At the HSE12 level, Ag8Ge (space group I4/mmm) (on the lattice of Pd8Ge) shows an electronic density of states near the Fermi level (within about 0.2 eV) of 0.174 states/eV per atom. At the HSE06 level, Hg2ZnSe3 (space group P-3m1) shows an electronic density of states near the Fermi level (within about 0.2 eV) of 0.357 states/eV per atom.